Simulation summary

- MgIn$_{2}$Te$_{4}$ [I$\bar{4}$]: r2SCAN+rVV10 formation energy -0.61 eV atom⁻¹
- ZrTa$_{5}$C$_{5}$ [C2/m]: r²SCAN formation energy -0.74 eV atom⁻¹
- Li2MoO4 [Fd-3m]: r²SCAN formation energy -2.31 eV atom⁻¹ [experiment: Li2MoO4 (hexagonal, R-3): formation enthalpy -1521 kJ/mol]
- double perovskite Sr$_{2}$YBiO$_{6}$: r2SCAN+rVV10 formation energy -2.74 eV atom⁻¹
- Pd$_{5}$Be$_{4}$P [Cmmm]: r²SCAN formation energy -0.48 eV atom⁻¹
- Sc$_{6}$Cu$_{23}$ [Fm$\bar{3}$m]: r²SCAN formation energy -0.18 eV atom⁻¹
- TlVO$_{3}$ [P2$_{1}$/m]: r2SCAN+rVV10 formation energy -2.11 eV atom⁻¹
- MgHf$_{12}$N$_{6}$S$_{12}$ [P$\bar{3}$1m], nonmagnetic calculation: r²SCAN formation energy -1.75 eV atom⁻¹
- Cs$_{3}$LiAgCuTeS$_{2}$ [P2$_{1}$/m]: HSE06+D3 formation energy -0.96 eV atom⁻¹
- cubic AlV$_{2}$O$_{4}$: r²SCAN formation energy -2.83 eV atom⁻¹
- Cu$_{3}$PSe$_{3}$S [Pmn2$_{1}$]: r²SCAN formation energy -0.25 eV atom⁻¹
- Y2Ni9B [P6/mmm]: r²SCAN formation energy -0.38 eV atom⁻¹
- SnNb$_{2}$SeS$_{4}$ [P$\bar{1}$]: r2SCAN+rVV10 formation energy -1.03 eV atom⁻¹
- BiMo$_{6}$Te$_{6}$I [R$\bar{3}$]: rev-vdW-DF2 formation energy -0.16 eV atom⁻¹
- NbSbO4 [Pnna]: r²SCAN formation energy -2.30 eV atom⁻¹
- CaPbV2O8 [Cc]: r2SCAN+U formation energy -2.23 eV atom⁻¹
- Ca$_{7}$Cu$_{17}$O$_{24}$ [Pmm2]: r2SCAN+U formation energy -1.51 eV atom⁻¹
- MgAuGa$_{2}$ [P$\bar{3}$m1]: r²SCAN formation energy -0.19 eV atom⁻¹
- Cd$_{15}$Zn$_{16}$AlPTe$_{31}$ [Cm]: r²SCAN formation energy -0.54 eV atom⁻¹
- Zr3C2 [R-3m]: r2SCAN+rVV10 formation energy -0.84 eV atom⁻¹
- Cu$_{2}$Si$_{2}$O$_{5}$ [C2]: r2SCAN+U+rVV10 formation energy -2.17 eV atom⁻¹
- CaPm31N31S [I4mm]: r²SCAN formation energy -1.69 eV atom⁻¹
- Ru2TbP2 [#139]: r²SCAN formation energy -1.15 eV atom⁻¹
- Ba2ZnAs2S6 [P21]: optB86b-vdW formation energy -1.09 eV atom⁻¹
- ScZrIr2 [P4/mmm]: HSEsol formation energy -1.07 eV atom⁻¹
- NiPd$_{2}$Te$_{3}$Se$_{3}$ [P31m]: r2SCAN+rVV10 formation energy -0.32 eV atom⁻¹
- Ba$_{2}$Ir$_{3}$O$_{10}$ [C2/m]: r²SCAN formation energy -1.49 eV atom⁻¹
- CsB$_{2}$C$_{4}$N [P3]: r2SCAN+rVV10 formation energy -0.43 eV atom⁻¹
- Mg$_{2}$Pt$_{3}$O$_{8}$ [P4$_{3}$32]: r²SCAN formation energy -1.26 eV atom⁻¹
- Ni$_{4}$Ir$_{2}$Pt$_{4}$Cu$_{18}$Ga$_{4}$C [P2/m], nonmagnetic calculation: r2SCAN+rVV10 formation energy -0.10 eV atom⁻¹
- Ag$_{2}$Ga$_{3}$As$_{4}$ [P$\bar{4}$m2]: r²SCAN formation energy -0.17 eV atom⁻¹
- K2Ni2Si2O7 [P-31m]: r2SCANh formation energy -2.33 eV atom⁻¹